Computed values

formula & system & functional & remark & result \\
\hline
thermal atomic layer deposition of rhodium on Rh(111) with Rh(EtCp)(chd) as the precursor and (CH3)2NNH2 as the co-reactant & doses: 10 Pa for 2 s then 100 Pa for 10 s, with 5 s purges, chd: 1,3-cyclohexadiene & a mean-field microkinetic model on rev-vdW-DF2 (worse than guessing on published processes) & this model missed its lab check; the model has no sink for the precursor's carbon, so any that stays limits growth; no growth of Rh, with solid C favoured; that may be false, as this functional puts deposition too far uphill & net Rh growth per cycle (100 °C) 0.00 atoms/nm²; net Rh growth per cycle (200 °C) 0.00 atoms/nm² \\
RhCl3/Si2H6 thermal ALD process for RhSi on Si-terminated RhSi(011) (MnP type, b < a < c setting) & doses: 10 Pa for 2 s then 100 Pa for 10 s, with 5 s purges & a mean-field microkinetic model on optB88-vdW//rev-vdW-DF2 (worse than guessing on published processes) & this model missed its lab check; growth from the precursor alone may be false; some by-products' volatility is assumed; saturation is unsure, as dense layers rebuild the surface; unlimited, CVD-like growth from an endless supply of gas; the amount may depend on the film's assumed reach & net Rh growth per cycle (200 °C) 14 atoms/nm²; net Si growth per cycle (200 °C) 19 atoms/nm² \\